With r²SCAN+rVV10, we obtain for a Na_Mo center in 2H-MoTe2 (P63/mmc) a sodium Bader net charge at a total defect charge of +1 of 0.79 e and a sodium Bader net charge at a total defect charge of -2 of 0.79 e.